Simulation summary

orthorhombic tantalum pentoxide (Ta2O5) (Cmmm), neutral copper interstitial (Cu_{i}), 42-atom supercell at +1.5% (001) epitaxial strain
functional: GGA-PBE
largest shift of a host atom: 0.155 Å

PtGa (P213), neutral Ga-on-Pt antisite, 32-atom cell
functional: GGA-PBE
largest shift of a host atom: 0.154 Å

Zr2TiN3 (P2/m), neutral C interstitial, 24-atom cell
functional: r²SCAN
largest shift of a host atom: 0.743 Å

δ3-molybdenum mononitride, neutral oxygen interstitial (O_{i}), 32 atoms per supercell
functional: GGA-PBEsol
largest shift of a host atom: 0.409 Å

rock salt zirconium nitride, neutral hydrogen interstitial (H_{i}), 32 atoms per supercell
functional: GGA-PBE
largest shift of a host atom: 0.135 Å

δ-Pd2Al3, neutral boron interstitial (B_{i}), 30 atoms per supercell
functional: r²SCAN
largest shift of a host atom: 0.264 Å

W2S3Se (P3m1), neutral S interstitial, 24-atom cell
functional: PBE+D3(BJ)
largest shift of a host atom: 0.992 Å

Co3Sn2S2 (R-3m), neutral S-on-Co antisite, 28-atom cell
functional: GGA-PBEsol
largest shift of a host atom: 0.553 Å

tetragonal BaCaTi2O6 (P4mm), neutral missing oxygen atom (v_{O}) (site 3 of 4), 30 atoms per supercell
functional: GGA-PBE
largest shift of a host atom: 0.363 Å

monoclinic SnSi4 (Cm), neutral interstitial tin (Sn_{i}), 30 atoms per supercell
functional: GGA-PBE
largest shift of a host atom: 2.547 Å

orthorhombic Nb2WMoSe8 (Pmm2), neutral missing selenium atom (v_{Se}) (next to 2 Mo and 1 Nb), 24 atoms per supercell
functional: r²SCAN+D3(BJ)
remark: doubtful: the cells may differ in a second way, such as a distortion that only some of them made, so their differences needn't come from the stated change
largest shift of a host atom: 0.179 Å

trigonal potassium hexafluorotitanate (K2TiF6) (P-3m1), neutral interstitial fluorine (F_{i}), 27 atoms per supercell
functional: GGA-PBEsol
largest shift of a host atom: 0.671 Å

trigonal In2AlPAs2 (P3m1), neutral interstitial aluminum (Al_{i}), 24 atoms per supercell
functional: GGA-PBE
largest shift of a host atom: 0.119 Å

monoclinic TaWMoSi6 (Cm), neutral hydrogen interstitial (H_{i}), 27 atoms per supercell
functional: r²SCAN
largest shift of a host atom: 0.121 Å

Mg6SiGe2 (Immm), neutral H interstitial, 36-atom cell
functional: GGA-PBEsol
largest shift of a host atom: 0.066 Å

MnS (I-4m2), neutral N interstitial, 32-atom cell
functional: r²SCAN
largest shift of a host atom: 0.489 Å

cubic PbGe (F-43m), neutral hydrogen interstitial (H_{i}), 32 atoms per supercell
functional: GGA-PBE
largest shift of a host atom: 0.524 Å

tetragonal BaSrNb2O6 (P4/mmm), neutral interstitial strontium (Sr_{i}), 30 atoms per supercell
functional: GGA-PBE
largest shift of a host atom: 0.691 Å

cubic Si4GeC3 (P-43m), neutral interstitial germanium (Ge_{i}), 32 atoms per supercell
functional: GGA-PBE
largest shift of a host atom: 1.765 Å

rhombohedral barium hexafluoroplumbate (BaPbF6) (R-3m), neutral interstitial lead (Pb_{i}), 24-atom supercell at +1.6% (0001) epitaxial strain
functional: GGA-PBEsol
largest shift of a host atom: 2.504 Å

trigonal strontium digermanide (SrGe2) (P-3m1), neutral interstitial strontium (Sr_{i}), 27 atoms per supercell
functional: GGA-PBEsol
largest shift of a host atom: 1.562 Å

rhombohedral Ga2CS (R3m), neutral hydrogen interstitial (H_{i}), 28 atoms per supercell
functional: GGA-PBEsol
largest shift of a host atom: 0.604 Å

orthorhombic HfZr3O8 (Pmm2), neutral hydrogen interstitial (H_{i}), 24 atoms per supercell
functional: r²SCAN
largest shift of a host atom: 0.506 Å

Al4Se3S (Cm), neutral S interstitial, 32-atom cell
functional: r²SCAN+D3(BJ)
largest shift of a host atom: 2.907 Å